interstitial O near the interface of amorphous Al2O3 on amorphous InGaZnO4, 0.8 Å into the amorphous InGaZnO4 from interface 1, bonded to 1 O at charge +2, bonded to 1 Al + 1 Ga + 1 Zn at charge -2 / HSE06 (remark: one site in one model; includes a wider rearrangement of the stack; the defect moves or rebonds away from this site; not converged with the cell's size; this method missed its lab check) / transition level above valence band of amorphous InGaZnO4 (+1/-2): 1.44 eV / transition level below conduction band of amorphous InGaZnO4 (+1/-2): 1.19 eV / transition level above valence band of amorphous Al2O3 (+1/-2): 1.04 eV / transition level below conduction band of amorphous Al2O3 (+1/-2): 4.40 eV
CdTe (F-43m), in shear on (111) along [1-10], other stresses relaxed / PBEsol / true shear stress (at 1.4% shear strain): 0.16 GPa / true shear stress (at 3.5% shear strain): 0.37 GPa / true shear stress (at 7% shear strain): 0.72 GPa / true shear stress (at 10.5% shear strain): 1.05 GPa / true shear stress (at 14% shear strain): 1.34 GPa / true shear stress (at 17.5% shear strain): 1.57 GPa
reaction SiClN(C(CH3)(NCH3))(CH3)* → Me-amd* + SiCl* on Sc/Si-terminated ScSi(010) (axes c < a < b), Me-amd: N,N'-dimethylacetamidinate / optB88-vdW//rev-vdW-DF2 (remark: not checked against measurements; the program warned about an electronic state; a bond is so stretched that an adsorbate may be little more than its pieces) / reaction energy (each species adsorbed separately): -1.07 eV
clean (110) facet of W, reaction BuSH → C4H9* + S* + H* (in which further bonds part too; BuSH = butanethiol), 1.13 nm² periodic slab model / r2SCAN+rVV10 (remark: not checked against measurements; other bonds change too) / reaction energy (from the separated reactants to the adsorbed products, with the surface annealed): -5.55 eV